We ran PET-MAD-S 1.6 (machine-learned potential) on In3BP4 [#215] (pressure: 1 GPa) and found that its volume is 21.1 Å³/atom.

We ran BLYP on Ir4TiZr [#216] and found that its calculated band gap is 0.00 eV.

When AlHf3N [#63] (biaxially strained by +2.25% in the (001) plane, cell otherwise fixed) is calculated with GGA-PBE, the mean distance to the nearest neighbour is 2.402 Å, the shortest distance from N to its first shell of neighbours is 2.274 Å and the longest distance from N to its first shell of neighbours is 2.280 Å.

When Al3CuPtTi [#38] is calculated with r²SCAN, the longest distance from Al to its first shell of neighbours is 2.841 Å.